First-principles data

When Al₈PtCoMo₂ (space group No. 146) is calculated with MVS, the calculated band-gap energy is 0.00 eV. When Ir₆Mn₃CrNb₂ (space group No. 12) is calculated with DFT (PBEsol) (remark: doubtful), the net spin moment is 0.34 μ_B/atom. When Li6AsP (space group P-6m2) is calculated with PET-OMat-S+D3(BJ) (machine-learned potential), the ΔEf is -0.77 eV per atom. We ran rev-vdW-DF2 on InBiS₃ (space group No. 36) and found that its median energy of optical transitions is 3.871 eV. We ran DFT (PBEsol) on Li2CN2 (space group I4/mmm) and found that its calculated band-gap energy is 3.65 eV. When BiAg₂SbS₂Cl₄ (space group No. 38) is calculated with rev-vdW-DF2, the calculated smallest direct gap is 0.914 eV. When UCs₂O₂I₄ (space group No. 12) is calculated with DFT (PBEsol), the volume per atom is 38.5 A^3/atom. We ran HLE17 on ZrMo2Se8 (space group C2/m) and found that its calculated band-gap energy is 0.00 eV. When Al₅Ni₂Ti (space group No. 139) is calculated with EAM (force field) (remark: doubtful: it relaxed to a cell whose proportions differ from the given one's by over 8%), the compression modulus is 72 GPa. When Mg₂Hf₂C (space group No. 166) is calculated with DFT (PBEsol) (remark: without LO-TO splitting), the highest optical phonon frequency at Γ is 614 1/cm. We ran DFT (PBEsol) on Sc₄SbS₂ (space group No. 63) (remark: without LO-TO splitting) and found that its highest optical phonon frequency at Γ is 406 1/cm. When monoclinic TaBiBa₂O₆ is calculated with r2SCAN meta-GGA, the electron band mass is 0.50 m_0.